Calculated properties

Within r²SCAN, the 11 non-hydroxyl O atoms (those within 4 Å of the defect) at interstitial H (charge -1; as a hydroxyl; nearest metals Ga at 2.3 Å, Zn at 2.6 Å, Ga at 2.7 Å, Ga at 3.0 Å and In at 3.6 Å) in reduced-density amorphous InGaZnO₄ (ρ = 5.24 g cm⁻³) (remark: not checked against measurements; a learned potential made the glass; metals trap two of the electrons, and in HSE06 such forms are almost never as stable as charge +1; without the cell's charged background, about 0.2 eV higher per unit of positive charge) is found to have an average O 1s XPS binding-energy shift (initial-state approximation, referenced to the same atoms without the defect) of -0.03 eV.
the Σ43 (761)[-111] symmetric tilt grain boundary in bcc Nb was studied in r²SCAN (remark: this method missed its lab check), where its grain boundary energy equals 0.729 J/m2 and its excess volume per area, ΔV/A equals 0.07 angstrom.
HfO₂ with the monoclinic P21/c structure, La acceptors on 12.5% of the cation sublattice, O-site vacancies (3.12%) providing charge compensation (lattice-matched to the polar phase's (001) plane under -2% biaxial strain, own minimum-energy orientation, cation disorder from a single Hf₂₈La₄O₆₂ SQS) was studied in LDA (remark: not checked against measurements), where its computed band gap (counting any defect levels) equals 3.7 eV.
Within r²SCAN, copper on the gallium site in zinc-blende gallium monoarsenide (global-minimum configuration found for each charge state) is found to have a lowest eigenvalue of the elastic dipole tensor in charge state -1, with the Fermi level at the VBM (positive for lattice expansion) of -5.4 eV, a second-largest principal value of the elastic dipole tensor Pij at q = -1 with the Fermi level at the valence band edge (positive sign for expansion) of -1.0 eV and a largest principal value of the elastic dipole tensor in charge state -1 with the Fermi level at the VBM (positive for lattice expansion) of -1.0 eV.